Sc₂RuB₆ (space group P2/m); PBE; volume per atom: 9.7 Å³ per atom
SrCu₂O₄ (space group I4₁/a); PBE; volume per atom: 12.4 Å³ per atom